Computed values

Ti₇As₂S₂ in #44 | r²SCAN | A^U: 0.34
ZrAuGaAl in #47 | r²SCAN | magnitude of C_Q(Au): 265 MHz | highest pure quadrupole resonance frequency of gold: 137 MHz
Na2MgPb in P63/mmc, holes | HSE06+SOC | S at carrier concentration 1e+18 cm⁻³ and T = 300 K: 4 μV K⁻¹ | S at carrier concentration 1e+21 cm⁻³ and T = 300 K: 18 μV K⁻¹
CaTiVIr₂ in #119, Mössbauer signal from 193Ir nuclei | r²SCAN | ΔE_Q(Ir): -4.36 mm/s | iridium electric field gradient (V_zz): -28.0 ×10²¹ V/m² | Ir-site field-gradient asymmetry parameter: 0.24
Ba₆CuAg in #163 | r²SCAN | Fermi-level density of states: 0.68 per eV per atom | bare Sommerfeld coefficient: 12.72 mJ/(mol K²)
BaSrCa₂Au in #123 | r²SCAN | gold electric field gradient (V_zz): 4.74 ×10²¹ V/m² | Au-site field-gradient asymmetry parameter: 0.00 | magnitude of C_Q(Au): 62.7 MHz | highest pure quadrupole resonance frequency of gold: 31.4 MHz
MgS (magnesium sulphide) in #160, electron carriers | HSE06+SOC | S at carrier concentration 1e+18 cm⁻³ and T = 900 K: -471 μV K⁻¹ | S at carrier concentration 1e+19 cm⁻³ and T = 900 K: -276 μV K⁻¹ | S at carrier concentration 1e+20 cm⁻³ and T = 900 K: -118 μV K⁻¹
ZrCoIrZn in F-43m, 193Ir Mössbauer spectrum | r²SCAN | ΔE_Q(Ir): -0.25 mm/s | iridium electric field gradient (V_zz): -1.63 ×10²¹ V/m² | Ir-site field-gradient asymmetry parameter: 0.00